| Compound | System | Functional | Remark | Result |
|---|---|---|---|---|
| (2×2)-O/Ru(0001) (0.25 ML, hcp hollow) | surface Ru atom (bonded to 9 Ru, and to C of the adsorbate; 1.2 Å below the adsorbate-free surface's top heavy atom; one of 2 alike) beside intact adsorbed MgCp2, adsorbed at an areal density of 0.99/nm² | RPBE ΔSCF on r2SCAN+rVV10 geometries | its lab check passed, but had no case like this; partly dissociated, with a bond stretched by over 18% | core-level Ru 3d5/2 binding energy (from the Fermi level, calibrated to one measured line) 279.63 eV; core-level Ru 3d5/2 binding-energy shift (relative to the substrate's own line) -0.36 eV |
| bare, unpassivated (110) RuAl | surface Ru atom (bonded to H, 6 Al and 4 Ru, and to C and Ga of the adsorbate; 0.2 Å above the adsorbate-free surface's top heavy atom) beside intact adsorbed GaEt3, adsorbed at an areal density of 1.00/nm² | RPBE ΔSCF on r2SCAN+rVV10 geometries | its lab check passed, but had no case like this; partly dissociated, with a bond stretched by over 18%; its calibration, in a metal, may not carry over; at best metastable, as a reacted form is lower | core-level Ru 3d5/2 binding energy (from the Fermi level, calibrated to one measured line) 278.82 eV |